Simulation summary

* Os4ZnGa6Si in P2: r2SCAN meta-GGA modulus of elasticity in shear 107 GPa, E-modulus 274 GPa
* YCu2 in P6/mmm: r2SCAN meta-GGA modulus of elasticity in shear 21 GPa, E-modulus 58 GPa